DFT results

## tetragonal (P42/nmc) Hf0.5Zr0.5O2 with Y on 6.25% of the cation sites and W on 3.12% of the cation sites, stress-free, one quasi-random Zr15Hf14Y2WO64 cell
r2SCAN+rVV10 results
density: 8.121 g/cm³
effective polar phonon frequency: 208 cm-1

## polar orthorhombic (Pca21) Hf0.25Zr0.75O2 with Ti on 3.12% of the cation sites, stress-free, one quasi-random Zr24Hf7TiO64 cell
r2SCAN+rVV10 results
density: 6.972 g/cm³
effective polar phonon frequency: 302 cm-1

## solid Fe(C11H5F6N3)(hfac)2 (C11H5F6N3 has SMILES FC(F)(F)c1cc(C(F)(F)F)nc(-c2ccccn2)n1), molecular crystal in the P21/c structure, primitive cell of 4 formula units
rev-vdW-DF2 results
density: 1.971 g/cm³
lattice constant along the unique axis: 16.174 Å

## cubic CoSi2 (Fm-3m), randomly distributed In_Si substitutional defects, 18% of Si sites, equivalent to 12.1 per 100 total lattice sites
DFT (PBEsol) results
density: 5.91 g/cm³
volume change from the perfect crystal with as many sites (uncertain by 0.5 points or more): 9.7 %

## Pr-doped tetragonal (P42/nmc) HfO2 with Pr on 18.8% of cation sites and compensating vacancies on 4.69% of O sites, fully relaxed Hf26Pr6O61 supercell, one special quasi-random structure
r2SCAN+rVV10 results
remark: the tetragonal cell is distorted, and is tetragonal only on average; nearer to cubic than to tetragonal
density: 9.715 g/cm³
effective polar phonon frequency: 247 cm-1

## monoclinic HfO2, space group P21/c, with Y on 6.25% and W on 3.12% of cation sites, fully relaxed Hf29Y2WO64 supercell, one special quasi-random structure
r2SCAN+rVV10 results
density: 9.871 g/cm³
effective polar phonon frequency: 339 cm-1

## solid Mn(C2H12B2N)2 (C2H12B2N has SMILES [BH3-][N+]([BH3-])(C)C), molecular crystal in the I-42d structure, primitive cell of 4 formula units
rev-vdW-DF2 results
density: 1.119 g/cm³
lattice constant a: 11.222 Å
lattice constant c: 18.703 Å
lowest optical phonon wavenumber at Γ: 39 cm-1

## solid Zn(tmeda)(C4H9)2 (C4H9 has SMILES C[CH-]CC), molecular crystal in the C2/c structure, primitive cell of 2 formula units
rev-vdW-DF2 results
density: 1.203 g/cm³
lattice constant along the unique axis: 9.069 Å

## cubic W (Im-3m), randomly distributed Sb_W substitutional defects, c = 12.0/100 per lattice site
DFT (PBEsol) results
density: 18.3 g/cm³
volume change from the perfect crystal with as many sites (uncertain by 0.5 points or more): 3.2 %

## polar orthorhombic (Pca21) Hf0.25Zr0.75O2 with Sc on 12.5% of the cation sites and compensating vacancies on 3.12% of the O sites, stress-free, one quasi-random Zr21Hf7Sc4O62 cell
r2SCAN+rVV10 results
density: 6.694 g/cm³
effective polar phonon frequency: 260 cm-1

## La,Gd-codoped polar orthorhombic (Pca2_1) Hf0.5Zr0.5O2 with La on 6.25% and Gd on 6.25% of the cation sites and compensating vacancies on 3.12% of the O sites, fully relaxed Hf14Zr14La2Gd2O62 supercell, one special quasi-random structure
r2SCAN+rVV10 results
density: 8.017 g/cm³
effective polar phonon frequency: 285 cm-1

## cubic Al (Fm-3m), randomly distributed Ge_Al substitutional defects, c = 25.0/100 per lattice site
DFT (PBEsol) results
density: 3.80 g/cm³
volume change from the perfect crystal with as many sites (uncertain by 0.5 points or more): 3.4 %

## polar orthorhombic (Pca21) ZrO2 with Al on 3.12% of the cation sites and V on 3.12% of the cation sites, fully relaxed Zr30AlVO64 supercell, one special quasi-random structure
r2SCAN+rVV10 results
density: 5.895 g/cm³
effective polar phonon frequency: 284 cm-1